Computed values

| crystal | symmetry | system | method | remark | result |
|---|---|---|---|---|---|
| ordered Mg₀.₅Zn₀.₅Se | P4̄m2 | niobium atom occupying a zinc lattice site, ordered alloy | r2SCAN+rVV10 with HSE06 band edges | a charge may not be stable | highest stable charge 3 e |
| cubic Sc₂O₃ | Ia3̄ | silicon atom occupying an oxygen lattice site | DFT-HSE06 | a further charge may be stable | highest stable charge 6 e; lowest stable charge -2 e |
| orthorhombic Sb₂Se₃ | - | platinum atom occupying an antimony lattice site, Wyckoff position 4c, coordinated by 6 Se at an average distance of 2.95 Å | DFT-HSE06 | a further charge may be stable | highest stable charge 3 e |
| ordered In₀.₂₅Al₀.₇₅P | P4̄3m | bismuth atom occupying a phosphorus lattice site, ordered alloy | DD-RSH-CAM | - | highest stable charge 1 e; lowest stable charge 0.00 e |
| ordered Mg₀.₇₅Cd₀.₂₅Te | P4̄3m | beryllium atom occupying a magnesium lattice site, ordered alloy | DD-RSH-CAM | a charge may not be stable; a further charge may be stable | highest stable charge 2 e; lowest stable charge 0.00 e |
| zeta-Nb₂O₅ | - | rhodium atom occupying a niobium lattice site | r2SCAN with HSE06 band edges | a further charge may be stable | highest stable charge 2 e; lowest stable charge -2 e |
| 2H-MoSe₂ | - | scandium atom occupying a molybdenum lattice site | r2SCAN+rVV10 with HSE06 band edges | this method missed its lab check | highest stable charge 0.00 e |
| galena (PbS) | - | yttrium atom occupying a lead lattice site | DFT-HSE06 | a further charge may be stable; this method missed its lab check | highest stable charge 1 e; lowest stable charge 0.00 e |
| YAG (Al₅Y₃O₁₂) | Ia3̄d | lithium interstitial | r2SCAN with HSE06 band edges | a lower state may be missing; a further charge may be stable | highest stable charge 1 e; lowest stable charge 0.00 e |
| Ge4Se3S | P-1 | Mo on Ge's site, an ordered alloy, on the 2i site with 1 S + 2 Se neighbours at a mean 2.53 Å | DD-RSH-CAM | - | highest stable charge 1 e |
| Al₂MgO₄ spinel | - | zirconium atom occupying an aluminum lattice site | DD-RSH-CAM | this method missed its lab check | highest stable charge 1 e; lowest stable charge -2 e |
| ordered Ga₀.₅Al₀.₅Sb | P4̄m2 | chromium interstitial, ordered alloy | DFT-HSE06 | a lower state may be missing; a further charge may be stable; this method missed its lab check | highest stable charge 1 e; lowest stable charge 0.00 e |
| β-YF₃ | - | bromine atom occupying a fluorine lattice site, occupying the 4c position, with site-to-neighbor distances to 3 Y and 8 F averaging 2.63 Å | DFT-HSE06 | a further charge may be stable; the carriers may be the host's own; a charge may not be stable | highest stable charge 4 e; lowest stable charge -4 e |
| cubic La₂O₃ | Ia3̄ | potassium interstitial | r2SCAN with HSE06 band edges | a lower state may be missing; a further charge may be stable | highest stable charge 1 e; lowest stable charge 0.00 e |
| ordered In₀.₇₅Al₀.₂₅As | P4̄3m | lead atom occupying an aluminum lattice site, ordered alloy | r2SCAN+rVV10 with HSE06 band edges | a further charge may be stable; this method missed its lab check | highest stable charge 1 e; lowest stable charge 0.00 e |
| wurtzite BeO | P6₃mc | bismuth atom occupying a beryllium lattice site | DD-RSH-CAM | a further charge may be stable | highest stable charge 3 e; lowest stable charge -5 e |